We ran MEAM (force field) on CoFeMn in #65 ((1+1) SL) and found that its bulk modulus B is 183 GPa.